First-principles data

With r2SCAN, we obtain for Ca2Co2SiC (space group Immm) a bulk modulus of 99 GPa.
With r2SCAN, we obtain for monoclinic Pd2Sc3Si4 (space group C2/m) a bulk modulus of 125 GPa.